Calculated properties

compound & space group & system & method & result \\
\hline
cubic perovskite YRh3B & - & - & PET-OMAD-S (machine-learned potential) & Voigt–Reuss–Hill shear modulus 84.54 GPa; VRH Young's modulus 220.4 GPa; elastic tensor component C11 337.6 GPa; elastic tensor component C12 112.1 GPa; elastic tensor component C44 69.63 GPa; Poisson's ratio νH in the Hill approximation 0.304 \\
niobium iron antimonide (NbFeSb) & F-43m & at 6 GPa & PET-OMAD-S (machine-learned potential) & Voigt–Reuss–Hill shear modulus 80.44 GPa; VRH Young's modulus 213.0 GPa; elastic tensor component C11 353.0 GPa; elastic tensor component C12 126.0 GPa; elastic tensor component C44 63.68 GPa; Poisson's ratio νH in the Hill approximation 0.324 \\
SrCd2Sb2 & P-3m1 & - & PBEsol & Voigt–Reuss–Hill shear modulus 18.19 GPa; VRH Young's modulus 47.81 GPa; elastic tensor component C11 81.30 GPa; elastic tensor component C12 30.13 GPa; elastic tensor component C13 25.46 GPa; elastic tensor component C33 64.43 GPa \\
Ga2PSb & P-4m2 & - & PET-OMAD-S (machine-learned potential) & Voigt–Reuss–Hill shear modulus 34.15 GPa; VRH Young's modulus 86.35 GPa; elastic tensor component C11 115.7 GPa; elastic tensor component C12 21.92 GPa; elastic tensor component C13 45.75 GPa; elastic tensor component C33 91.66 GPa \\